Calculated properties

Within DFT (r2SCAN), an O atom (bonded to 1 In, 1 Ga and 1 Zn; 3.12 Å from the defect) at an O vacancy holding one H (charge +1; as H on metal; the missing O was bonded to 2 Ga and 1 Zn; nearest metals Ga at 1.8 Å, Ga at 1.9 Å, Zn at 2.6 Å, Zn at 3.0 Å and Zn at 3.2 Å) in low-density amorphous structure of InGaZnO$_4$ at 5.24 grams per cubic centimetre (remark: such values missed their lab check; a learned potential made the glass) is found to have a quadrupole coupling C_Q of ¹⁷O of 5.22 MHz and a field-gradient asymmetry η of 0.16.